1. single Al adatom at a close-packed step of Au(100): transition-state theory on r²SCAN+rVV10 (remark: this method missed its lab check on barriers) jump rate per path over the step edge to the lower terrace at 25 °C 2.3e-05 s⁻¹, jump rate per path over the step edge to the lower terrace at 100 °C 0.076 s⁻¹, jump rate per path over the step edge to the lower terrace at 250 °C 790 s⁻¹, jump rate per path over the step edge to the lower terrace at 400 °C 130000 s⁻¹